Calculations on the Pb_In defect in InAl7N8 (Cm) (ordered phase of the alloy) with r2SCAN with HSE06 band edges (remark: such peaks were too low in GaN; this method missed its lab check on levels) yield an emission peak if radiative (hole capture at charge 0) of 2.60 eV. Calculations on interstitial N in Pb2ZrTiO6 (R3m) with r2SCAN with HSE06 band edges (remark: a lower state may be missing; such peaks were too low in GaN) yield an emission peak if radiative (electron capture at charge 0) of 1.21 eV.